Simulation summary

We ran r2SCAN on orthorhombic Ta6Mo5Fe [No. 71] and found that its unsigned on-site spin magnetic moment (Fe, w/ SOC) is 1.60 μB. When orthorhombic RhPd2PtSn2 [No. 26] is calculated with r2SCAN, the plasma energy is 2.97 eV, the RMS Fermi velocity is 4.97 ×10⁵ m/s, the interconnect figure of merit ρλ is 29.6 ×10⁻¹⁶ Ω m², the minimum plasma frequency is 2.36 eV, the max. plasma freq. is 3.74 eV and the resistivity × MFP along the best axis is 19.0 ×10⁻¹⁶ Ω m². When orthorhombic Ti5Ga2Sb2 [No. 64] is calculated with r2SCAN, the n(Ti 3d) per atom summed over filled states is 2.9, the barycentre of the filled part of the Ti 3d band referenced to the Fermi energy is -1.49 eV, the n(Ga 4s) per atom summed over filled states is 1.2, the barycentre of the filled part of the Ga 4s band referenced to the Fermi energy is -6.83 eV, the n(Ga 4p) per atom summed over filled states is 2.6 and the barycentre of the filled part of the Ga 4p band referenced to the Fermi energy is -2.50 eV. When YCu2Sn2 [C2/m] is calculated with r2SCAN, the n(Sn 5p) per atom summed over filled states is 3.1 and the barycentre of the filled part of the Sn 5p band referenced to the Fermi energy is -3.21 eV. We ran r2SCAN on Mg2Co2In [Immm] and found that its resistivity × MFP, worst axis is 144 ×10⁻¹⁶ Ω m². When CoRh2Ir9 [P4/mmm] is calculated with r2SCAN (remark: metallic, and in good metals electrons carry most of the heat), the Pugh ratio (K/G) is 1.65, the P-wave velocity VP is 5.58 km/s, the shear sound velocity is 3.23 km/s, the mean sound velocity vm is 3.59 km/s, the Debye temperature TD is 444 K and the minimum phonon thermal conductivity is 1.2 W/m·K. When triclinic AgFeV2O7 [No. 2] is calculated with r2SCAN+U, the n(O 2p) per atom summed over filled states is 4.9 and the centre of gravity of the occupied O 2p states with respect to the top of the valence band is -3.27 eV. When InGaSn2 [P4/mmm] is calculated with r2SCAN, the abs. cross section per particle volume (small sphere in water, 400–700 nm) is 4.3 μm²/μm³ and the abs. cross section per particle volume (small sphere in water, 700–1350 nm) is 1.2 μm²/μm³. When NiRh3Ga [Cmcm] is calculated with r2SCAN, the n(Ga 4p) per atom summed over filled states is 2.2 and the barycentre of the filled part of the Ga 4p band referenced to the Fermi energy is -4.06 eV. When tetragonal YZr2Zn3 [No. 123] is calculated with r2SCAN, the abs. cross section per particle volume (small sphere in water, 400–700 nm) is 14 μm²/μm³ and the abs. cross section per particle volume (small sphere in water, 700–1350 nm) is 4.7 μm²/μm³. When monoclinic C10H8Br2CdCl2N2 [No. 14] is calculated with r2SCAN+rVV10, the Cl NQCC (absolute value) is 70.6 MHz and the max. NQR freq. (Cl) is 35.4 MHz. We ran r2SCAN on monoclinic Pb2Ge(SeO3)4 [No. 14] and found that its effective electron mass at 3° to the [10−1] direction is 0.76 m_0, its effective electron mass at 5° to the [101] direction is 1.4 m_0 and its electron effective mass along the b axis is 2.0 m_0. We ran r2SCAN shifted to the HSE06 gap on monoclinic Bi2CuTiO6 [No. 14] and found that its refractive index in the long-wavelength limit is 2.49, its high-frequency relative permittivity is 6.19, its n at 589 nm is 2.61, its long-wavelength refractive-index anisotropy is 0.113, its birefringence value (Δn) at λ = 589 nm is 0.153 and its reciprocal dispersive power is 14. When MnRh4ZnGa2 [P4/mmm] is calculated with r2SCAN, the n(Mn 3d) per atom summed over filled states is 5.5, the barycentre of the filled part of the Mn 3d band referenced to the Fermi energy is -2.90 eV, the n(Rh 4d) per atom summed over filled states is 8.5, the barycentre of the filled part of the Rh 4d band referenced to the Fermi energy is -2.59 eV, the n(Zn 3d) per atom summed over filled states is 10 and the barycentre of the filled part of the Zn 3d band referenced to the Fermi energy is -7.18 eV. When orthorhombic ZnMnScS4 [No. 74] is calculated with r2SCAN, the resistivity × MFP, worst axis is 89.7 ×10⁻¹⁶ Ω m² and the current spin polarization is 100 %. When tetragonal Mg2Rh5SnB2 [No. 127] is calculated with r2SCAN, the total DOS at the Fermi energy calculated with SOC is 0.21 per eV per atom.